formula & space group & functional & volume per atom [A^3/atom] \\
\hline
Mo$_{2}$TaWN$_{2}$ & P4mm & r2SCAN & 12.1 \\